SevenNet-l3i5 (machine-learned potential) run on PtAu3 [C2/m, No. 12], (001)-plane biaxial strain: +2.4% finished: energy relative to the unstrained structure = 6.033 meV atom⁻¹, average in-plane normal stress (+ tensile, − compressive) = 2.105 GPa
PBEsol run on FeCd2Ag [P4/mmm, No. 123], (001)-plane biaxial strain: +3% finished: total magnetic moment per atom = 0.63 μB/atom